First-principles data

4H-SiC (P63mc), Sc on Si's site next to interstitial F, 4H polytype, charge -1, spin 1/2, on the quasi-cubic site of Si, about C1 symmetry, nucleus: Si with 4 C at 1.87 to 1.91 Å, 1.89 Å from the atom with the most spin by PBEsol on HSE06 geometries (remark: this charge is never the stable one; the isotropic part lacks core polarization) → isotropic ²⁹Si hyperfine coupling a 17.5 MHz, axial ²⁹Si hyperfine coupling b (A∥ = a + 2b) 0.51 MHz